Simulation summary

Al-doped 4H-SiC (10^17.9 cm⁻³) grown at 1400 °C with an anion share of 1; VASP (PBEsol with hybrid band edges); log₁₀ of the free-hole density nh in cm⁻³: 15.82; log₁₀ of the charge carried by compensating defects in e per cm³: 12.87; thermodynamic supersaturation: -0.693 eV